Simulation summary

At the r2SCAN+rVV10 level, an antipolar Pbca HfO2 (011) slab in vacuum (12 cation layers) (Miller indices referred to a 10.0 × 5.2 × 5.0 Å cell, clean surface) (remark: not checked against measurements) shows an average bond length d_avg in cation layer 1 from the surface (mean of both sides of the slab) of 2.036 Å, an average bond length d_avg in cation layer 2 from the surface (mean of both sides of the slab) of 2.127 Å, an average bond length d_avg in cation layer 3 from the surface (mean of both sides of the slab) of 2.137 Å, an average bond length d_avg in cation layer 4 from the surface (mean of both sides of the slab) of 2.134 Å, an average bond length d_avg in cation layer 5 from the surface (mean of both sides of the slab) of 2.133 Å and an average bond length d_avg in cation layer 6 from the surface (mean of both sides of the slab) of 2.133 Å.
At the r2SCAN+rVV10 level, a freestanding (110)-oriented monoclinic ZrO2 (P21/c) thin film with a thickness of 12 cation layers (before adsorption) (remark: not checked against measurements) shows an average bond length d_avg in cation layer 1 from the surface (mean of both sides of the slab) of 2.079 Å, an average bond length d_avg in cation layer 2 from the surface (mean of both sides of the slab) of 2.137 Å, an average bond length d_avg in cation layer 3 from the surface (mean of both sides of the slab) of 2.135 Å, an average bond length d_avg in cation layer 4 from the surface (mean of both sides of the slab) of 2.141 Å, an average bond length d_avg in cation layer 5 from the surface (mean of both sides of the slab) of 2.142 Å and an average bond length d_avg in cation layer 6 from the surface (mean of both sides of the slab) of 2.142 Å.
At the r2SCAN+rVV10 level, an isolated slab with 6 metal-atom layers built from bulk P42/nmc Hf0.5Zr0.5O2 in the (110) orientation (Miller indices referred to a 3.6 × 3.6 × 5.2 Å cell, alternating Hf and Zr planes, 1 O each replaced by 2 Cl per surface per 26 Å² cell) (remark: not checked against measurements; the film left that phase as it relaxed, and what it became depends on the search) shows an average bond length d_avg in cation layer 1 from the surface (mean of both sides of the slab) of 2.203 Å, an average bond length d_avg in cation layer 2 from the surface (mean of both sides of the slab) of 2.137 Å and an average bond length d_avg in cation layer 3 from the surface (mean of both sides of the slab) of 2.137 Å.